First-principles data

bilayer of boron phosphide on MoSSe (S-Mo-Se from the bottom) sliding from AbA Ba to AbA Cb stacking, registry given bottom first, anions in caps, strained to a shared lattice constant a
functional: optB86b-vdW
remark: not checked against measurements; sensitive to the choice of valence shells
interlayer binding energy (in AbA Cb stacking): 24.91 meV/Å²
sliding barrier (out of AbA Cb stacking): 24.65 meV per unit cell
sliding barrier per area (out of AbA Cb stacking): 2.749 meV/Å²
sliding barrier (out of AbA Ba stacking): 0.60 meV per unit cell
peak interlayer shear stress (out of AbA Cb stacking): 519 MPa

bilayer of MoSiGeN4 (N-Ge-N-Mo-N-Si-N from the bottom) on WSi2N4 sliding from AbBcBbA BaAcAaB to AbBcBbA CbBaBbC stacking, registry given bottom first, anions in caps, strained to a shared lattice constant a
functional: rev-vdW-DF2
remark: not checked against measurements; this method probably binds layers somewhat too strongly
interlayer binding energy (in AbBcBbA BaAcAaB stacking): 24.37 meV/Å²
sliding barrier (out of AbBcBbA BaAcAaB stacking): 35.91 meV per unit cell
sliding barrier per area (out of AbBcBbA BaAcAaB stacking): 4.828 meV/Å²
sliding barrier (out of AbBcBbA CbBaBbC stacking): 0.93 meV per unit cell